{"formula": "B + Rb system (two neutral atoms in free space)", "case": "head-on approach along the lowest potential curve found, at the stated c.m. energy", "xc": "scalar-relativistic Hartree-Fock", "remark": "not checked against measurements", "r_min(E = 1000 eV) [Å]": 0.3696, "r_min(E = 3000 eV) [Å]": 0.2211}
{"formula": "bare RuAl(110)", "case": "C atom (bonded to H, C and N, and to Ru of the surface) of intact adsorbed pyridine, coverage 1.00 per nm²", "xc": "PBEsol ΔSCF on r2SCAN+rVV10 geometries", "remark": "not checked against measurements", "core-level C 1s binding-energy shift (relative to C bonded to H, N and C in gaseous pyridine, after adding the adsorbate-free surface's work function) [eV]": -1.55}
{"formula": "the aqueous cleavage of the Si-O bond of Si(OSiH3)F2-OSiH3 (a cluster model of SiO2) by HF", "case": "6 further explicit waters, etchant at 1 mol/L, associative path", "xc": "r2SCAN-D4/SMD//B3LYP-D4", "remark": "this method missed its lab check", "largest free energy barrier at 25 °C measured from the reactants or any preceding minimum [kJ mol⁻¹]": 35.7, "log10 of the Eyring rate constant per bond (s⁻¹) at 25 °C and 1 M etchant": 6.5}
{"formula": "gaseous Co(C8H17N4)2 (C8H17N4 has SMILES CN(C)N=CC=N[N-]C(C)(C)C)", "case": "from the crystal with space group P-1, 2 formula units per primitive cell", "xc": "rev-vdW-DF2", "dipole moment μ [D]": 4.03, "d_avg(Co–N) [Å]": 1.936}